InGaAl3Sb5 (Imm2), neutral Sb interstitial, 50-atom cell, from the pure elements | r²SCAN | E_f 3.66 eV
ordered MoS0.25SeTe0.75 (#8), neutral Mo-on-Se antisite (Mo_Se) (site 4 of 4), 24-atom cell, from the pure elements | HSE (remark: doubtful: it includes the strain energy of another functional's geometry) | E_f 4.78 eV
SnGeSSe3 (C2/m), neutral Se-on-Sn antisite, 24-atom cell, from the pure elements | r2SCAN+D3(BJ) | E_f 2.21 eV
ZrSn4S2Se8 (P3m1), neutral Se-on-Sn antisite (site 1 of 4), 45-atom cell, from the pure elements | GGA-PBEsol (remark: doubtful: it includes the strain energy of another functional's geometry) | E_f 1.75 eV
Zn3SbI3 (Pm), neutral I vacancy (site 3 of 3), 28-atom cell, from the pure elements | r²SCAN | E_f 3.65 eV
W3MoC4 (P-6m2), neutral C vacancy (next to 3 Mo and 3 W), 32-atom cell, from the pure elements | rev-vdW-DF2 (remark: doubtful: it includes the strain energy of another functional's geometry) | E_f 2.78 eV
Sc5S7 (#12), neutral missing Sc atom (v_Sc) (site 1 of 3), 36-atom cell, Sc-rich | GGA-PBEsol | E_f 4.42 eV
LaCuCdAs2 (P3m1), neutral Cd-on-Cu antisite, 45-atom cell, from the pure elements | GGA-PBEsol (remark: doubtful) | E_f 0.01 eV
In6NP4As (#156), neutral missing P atom (v_P) (site 1 of 4), 36-atom cell, from the pure elements | HSE (remark: doubtful: it includes the strain energy of another functional's geometry) | E_f 2.76 eV
ordered In0.5Ga0.5P (#156), neutral missing In atom (v_In), 36-atom cell, from the pure elements | MACE-MPA-0 (machine-learned potential) | E_f 2.24 eV
InMnGaF6 (P312), neutral F interstitial, 27-atom cell, from the pure elements | HSE (remark: doubtful: it includes the strain energy of another functional's geometry) | E_f -0.66 eV
Mg3Ga (#187), neutral H at an interstitial site (H_i), 48-atom cell, Mg-rich | MS0 (remark: doubtful: it includes the strain energy of another functional's geometry) | E_f 0.05 eV